DFT results

## hafnium niobium nitride (Hf₃NbN₄) (space group Pm3̄m), point defect Zr(Hf), doped with 16.7% zirconium
AM05 results
density of states within about 0.4 eV of the Fermi energy: 0.387 states/eV per atom

## Li3Ag (space group P63/mmc)
DFT-PBE results
density of states within about 0.4 eV of the Fermi energy: 0.369 states/eV per atom